DFT results

## intermediate in the gas-phase ligand metathesis RhF6 + SiH2Cl2 → RhClF5 + SiH2ClF, quartet, whose only reacting bonds are the old Rh-F and the new Si-F, off the path
ωB97M-V//ωB97X-D3(BJ) results
remark: not checked against measurements
relative enthalpy ΔH at 298 K (isolated reactants taken as zero): -116.6 kJ mol⁻¹

## the reactant complex of the gas-phase ligand exchange SiH2Cl2 + AlCl3 → SiHCl3 + AlHCl2, singlet
r²SCAN-D4//ωB97X-D3(BJ) results
remark: not checked against measurements
relative enthalpy ΔH at 298 K (isolated reactants taken as zero): -41.8 kJ mol⁻¹

## complex formed between WOCl4 and SiCl3 prior to the gas-phase abstraction yielding WOCl3 and SiCl4, 2S+1 = 2
r²SCAN-D4//ωB97X-D3(BJ) results
remark: not checked against measurements; strong spin-orbit coupling is left out
relative enthalpy ΔH at 298 K (isolated reactants taken as zero): -24.3 kJ mol⁻¹

## the product complex of the gas-phase ligand exchange MoO2I2 + Zn(C2H5)2 → MoO2(C2H5)I + Zn(C2H5)I, singlet
r²SCAN-D4//ωB97X-D3(BJ) results
remark: not checked against measurements
relative enthalpy ΔH at 298 K (isolated reactants taken as zero): -95.8 kJ mol⁻¹

## pre-reactive complex for the protonolysis reaction ScBr3 + HCOOH → Sc(HCOO)Br2 + HBr in the gas phase, singlet state
PBE0-D3(BJ)//ωB97X-D3(BJ) results
remark: not checked against measurements
relative enthalpy ΔH at 298 K (isolated reactants taken as zero): -152.5 kJ mol⁻¹

## the product complex of the gas-phase protolysis PtCl2(CO)2 + HCOOH → Pt(HCOO)Cl(CO)2 + HCl, singlet
ωB97M-V//ωB97X-D3(BJ) results
remark: not checked against measurements
relative enthalpy ΔH at 298 K (isolated reactants taken as zero): 12.2 kJ mol⁻¹

## the product complex of the gas-phase ligand exchange HfF4 + Si2H6 → HfHF3 + SiH3SiH2F, singlet
PW6B95-D3(BJ)//ωB97X-D3(BJ) results
remark: not checked against measurements
relative enthalpy ΔH at 298 K (isolated reactants taken as zero): 53.7 kJ mol⁻¹

## pre-reactive complex for the protonolysis reaction GaF3 + N2H4 → Ga(NH2NH)F2 + HF in the gas phase, singlet state
r²SCAN-D4//ωB97X-D3(BJ) results
remark: not checked against measurements
relative enthalpy ΔH at 298 K (isolated reactants taken as zero): -166.8 kJ mol⁻¹

## intermediate of the gas-phase reaction Al(CH3CH(CH3)O)(CH3)2 + Si(NH2)(OSiH3)3 → Al(CH3)2(NH2) + Si(OSiH3)3(OCH(CH3)2), singlet, with both the old and the new bonds; second reactant: a molecular model of an amino group on oxide; surface modeled: silicon oxynitride
PW6B95-D3(BJ)//ωB97X-D3(BJ) results
remark: not checked against measurements
relative enthalpy ΔH at 298 K (isolated reactants taken as zero): -119.4 kJ mol⁻¹

## reactant complex of the gas-phase oxidative addition RhCp + SiH2Cl2 → Rh(SiH2Cl)CpCl, triplet electronic state
PBE0-D3(BJ)//ωB97X-D3(BJ) results
remark: not checked against measurements
relative enthalpy ΔH at 298 K (isolated reactants taken as zero): -141.6 kJ mol⁻¹

## the reactant complex of the gas-phase ligand exchange Ta(CH3)3Cl2 + Si2H6 → TaH(CH3)3Cl + SiH3SiH2Cl, singlet
ωB97M-V//ωB97X-D3(BJ) results
remark: not checked against measurements
relative enthalpy ΔH at 298 K (isolated reactants taken as zero): -9.4 kJ mol⁻¹

## pre-reaction complex of the gas-phase ligand exchange Ir(CH2CHCH2)(CO)3 + AlH3 → IrH(CO)3 + AlH2(CH2CHCH2), singlet state
PW6B95-D3(BJ)//ωB97X-D3(BJ) results
remark: not checked against measurements
relative enthalpy ΔH at 298 K (isolated reactants taken as zero): -67.0 kJ mol⁻¹

## pre-reactive complex for the oxidative addition reaction W(CO)5 + SiH2Cl2 → WH(SiHCl2)(CO)5 in the gas phase, singlet state
ωB97M-V//ωB97X-D3(BJ) results
remark: not checked against measurements
relative enthalpy ΔH at 298 K (isolated reactants taken as zero): -68.9 kJ mol⁻¹

## reactant complex of the gas-phase ligand exchange Rh(Me-amd)(CO)2 + BH3 → RhH(CO)2 + BH2N(C(CH3)(NCH3))(CH3), singlet; Me-amd: N,N'-dimethylacetamidinate
PBE0-D3(BJ)//ωB97X-D3(BJ) results
remark: not checked against measurements
relative enthalpy ΔH at 298 K (isolated reactants taken as zero): -122.1 kJ mol⁻¹

## reactant complex of the gas-phase oxidative addition Rh(C2H4)(acac) + NH3 → RhH(C2H4)(acac)(NH2), singlet; acac: acetylacetonate
r²SCAN-D4//ωB97X-D3(BJ) results
remark: not checked against measurements
relative enthalpy ΔH at 298 K (isolated reactants taken as zero): -151.3 kJ mol⁻¹

## an intermediate of the gas-phase addition OsO4 + BH3 → OsH(O)3(BH2O), singlet, with both the old and the new bonds
PBE0-D3(BJ)//ωB97X-D3(BJ) results
remark: not checked against measurements
relative enthalpy ΔH at 298 K (isolated reactants taken as zero): -47.5 kJ mol⁻¹

## product complex for the gas-phase protonolysis reaction Rh(CH2CHCH2)(CO)2 + CH3OH → Rh(CH3O)(CO)2 + CH3CHCH2, singlet state
PW6B95-D3(BJ)//ωB97X-D3(BJ) results
remark: not checked against measurements
relative enthalpy ΔH at 298 K (isolated reactants taken as zero): 8.9 kJ mol⁻¹

## reactant complex of the gas-phase reaction HfCp2Cl2 + SiH(NH2)3 → HfHCp2Cl + SiCl(NH2)3, singlet; second reactant: a molecular model of a hydride on nitride; surface modeled: silicon nitride
PBE0-D3(BJ)//ωB97X-D3(BJ) results
remark: not checked against measurements
relative enthalpy ΔH at 298 K (isolated reactants taken as zero): -23.8 kJ mol⁻¹

## precursor complex for gas-phase formation of W(OH)2Cl4 by addition of WOCl4 and H2O, singlet state
PBE0-D3(BJ)//ωB97X-D3(BJ) results
remark: not checked against measurements
relative enthalpy ΔH at 298 K (isolated reactants taken as zero): -56.8 kJ mol⁻¹

## reactant-side complex (gas-phase insertion, SiH2I2 + SiH2 → SiH3SiHI2), singlet state
r²SCAN-D4//ωB97X-D3(BJ) results
remark: not checked against measurements
relative enthalpy ΔH at 298 K (isolated reactants taken as zero): -67.4 kJ mol⁻¹

## product complex of the gas-phase reaction Si(CH3)2(N(CH3)2)2 + Si(NH2)(OSiH3)3 → Si(CH3)2(N(CH3)2)(NHSi(OSiH3)3) + HN(CH3)2, singlet; second reactant: a molecular model of an amino group on oxide; surface modeled: silicon oxynitride
ωB97M-V//ωB97X-D3(BJ) results
remark: not checked against measurements
relative enthalpy ΔH at 298 K (isolated reactants taken as zero): -61.4 kJ mol⁻¹

## product complex of the gas-phase reaction Al(CH3CH(CH3)O)(CH3)2 + Si(OH)(OSiH3)3 → Al(CH3)2(OH) + Si(OSiH3)3(OCH(CH3)2), singlet; second reactant: a molecular model of a lone silanol; surface modeled: silica
PBE0-D3(BJ)//ωB97X-D3(BJ) results
remark: not checked against measurements
relative enthalpy ΔH at 298 K (isolated reactants taken as zero): -105.3 kJ mol⁻¹

## complex formed between Ga(CH3)3 and OH prior to the gas-phase abstraction yielding Ga(CH2)(CH3)2 and H2O, 2S+1 = 2
r²SCAN-D4//ωB97X-D3(BJ) results
remark: not checked against measurements
relative enthalpy ΔH at 298 K (isolated reactants taken as zero): -175.2 kJ mol⁻¹

## intermediate in the gas-phase ligand metathesis MoO2Cl2 + BH3 → MoH(O)2Cl + BH2Cl, singlet, whose only reacting bonds are the old Mo-Cl and the new Mo-H, off the path
PBE0-D3(BJ)//ωB97X-D3(BJ) results
remark: not checked against measurements
relative enthalpy ΔH at 298 K (isolated reactants taken as zero): -81.8 kJ mol⁻¹

## reactant complex of the gas-phase oxidative addition CoCp(CO) + N2H4 → Co(NH2)2Cp(CO), triplet electronic state
PBE0-D3(BJ)//ωB97X-D3(BJ) results
remark: not checked against measurements
relative enthalpy ΔH at 298 K (isolated reactants taken as zero): -59.0 kJ mol⁻¹

## the reactant complex of the gas-phase protolysis InCl3 + CH3OH → In(CH3O)Cl2 + HCl, singlet
r²SCAN-D4//ωB97X-D3(BJ) results
remark: not checked against measurements
relative enthalpy ΔH at 298 K (isolated reactants taken as zero): -91.8 kJ mol⁻¹

## pre-reaction complex of the gas-phase ligand exchange MoOCl3 + AlH3 → MoH(O)Cl2 + AlH2Cl, 2S+1 = 2
ωB97M-V//ωB97X-D3(BJ) results
remark: not checked against measurements
relative enthalpy ΔH at 298 K (isolated reactants taken as zero): -116.8 kJ mol⁻¹

## the reactant complex of the gas-phase reaction Ru(tmm)(CO)2 + Si(OOH)(OSiH3)3 → RuH(OOSi(OSiH3)3)(tmm)(CO)2, singlet; second reactant: a molecular model of a hydroperoxide; surface modeled: silica; tmm: trimethylenemethane
r²SCAN-D4//ωB97X-D3(BJ) results
remark: not checked against measurements
relative enthalpy ΔH at 298 K (isolated reactants taken as zero): -138.1 kJ mol⁻¹

## intermediate of the gas-phase oxidative addition Ru(PhEt) + H2 → RuH2(PhEt), triplet, with both the old and the new bonds; PhEt: ethylbenzene
ωB97M-V//ωB97X-D3(BJ) (ωB97X-V for some structures) results
remark: not checked against measurements
relative enthalpy ΔH at 298 K (isolated reactants taken as zero): -76.0 kJ mol⁻¹

## the product complex of the gas-phase protolysis Mo(N(CH3)2)4 + HCl → Mo(N(CH3)2)3Cl + HN(CH3)2, singlet
PBE0-D3(BJ)//ωB97X-D3(BJ) results
remark: not checked against measurements
relative enthalpy ΔH at 298 K (isolated reactants taken as zero): -108.7 kJ mol⁻¹

## pre-reaction complex of the gas-phase ligand exchange SiH2I2 + AlCl3 → SiHClI2 + AlHCl2, singlet state
PW6B95-D3(BJ)//ωB97X-D3(BJ) results
remark: not checked against measurements
relative enthalpy ΔH at 298 K (isolated reactants taken as zero): -50.3 kJ mol⁻¹

## an intermediate of the gas-phase protolysis Ru(EtCp)(dmpd) + HCl → Ru(EtCp)Cl + Hdmpd, singlet, whose only reacting bonds are the old Ru-C and the new H-C; Hdmpd: 2,4-dimethyl-1,3-pentadiene, dmpd: 2,4-dimethylpentadienyl
PBE0-D3(BJ)//ωB97X-D3(BJ) results
remark: not checked against measurements
relative enthalpy ΔH at 298 K (isolated reactants taken as zero): 20.5 kJ mol⁻¹